First-principles data

crystal  space group  method  per-atom electron population of the occupied Ga(4s) states  band center ε_4s − E_VBM of occupied Ga states [eV]  per-atom electron population of the occupied Ga(4p) states  band center ε_4p − E_VBM of occupied Ga states [eV]  per-atom electron population of the occupied F(2p) states  band center ε_2p − E_VBM of occupied F states [eV]
RbTlGa2F8  #82  DFT (r2SCAN)  0.4  -5.59  0.6  -3.63  5.6  -2.64